Simulation summary

Compound & Space group & System & Functional & Remark & Result \\
\hline
CoPtCu5 & R3m, rhombohedral & at the lattice parameters of CoPtNi5 & GGA-PBEsol & - & density of states within about 0.2 eV of the Fermi energy 0.499 states/eV per atom; spin polarisation of the electronic states near the Fermi level -34.07 %; maximum site-projected spin moment 1.518 μB \\
MgGeAl2In2Te8 & Cm, monoclinic & - & MACE-MPA-0 (machine-learned potential) & without LO-TO splitting & top zone-centre optical mode 256 cm-1 \\